Calculated properties

SevenNet-0 (machine-learned potential) predicts that a Hf(Sc) center (14-fold site) in tetragonal Mg4Sc3Ag in P4/mmm, tetragonal (substituted fraction x = 1/12) has an energy of substitution of 0.58 eV.
DFT (PBEsol) predicts that a Cd(Nb) center in cubic double perovskite strontium aluminum niobate (substituted fraction x = 1/4) (remark: doubtful) has an energy of substitution of 11.96 eV.